Simulation summary

Compound; Symmetry; System; Functional; net magnetization [Bohr magnetons per atom]
MnHgTe2; R-3m; spins up-up-down-down; r2SCAN; 0.00